## scheelite NbLaO4 (001), slab thickness = 11.5 Å
PET-OMAD-S (machine-learned potential) results
surface energy σ: 0.36 J/m2

## WSiC2 (11-20) (R3m), slab thickness = 4.7 Å
PET-OMAD-S (machine-learned potential) results
surface energy σ: 2.24 J/m2

## GaIn2As2Sb (010) (Imm2), slab thickness = 12.9 Å
PET-MAD-S 1.6 (machine-learned potential) results
surface energy σ: 0.59 J/m2

## ZrTi2N3 (P-3m1), (10-10) surface, 8.0 Å film
GGA-PBEsol results
surface energy σ: 2.92 J/m2

## Na4SSe (P4/mmm), (101) surface, 11.5 Å film
AM05 results
surface energy σ: 0.24 J/m2

## InN (110) (F-43m), slab thickness = 12.5 Å
MACE-MPA-0 (machine-learned potential) results
surface energy σ: 1.28 J/m2

## AlCuNi (110) (I4mm), slab thickness = 10.3 Å
LDA results
remark: doubtful: it includes the strain energy of another functional's geometry
surface energy σ: 1.99 J/m2

## BaSrHf2O6 (I-42m), (100) surface, 5.8 Å film
MACE-MPA-0 (machine-learned potential) results
surface energy σ: 0.97 J/m2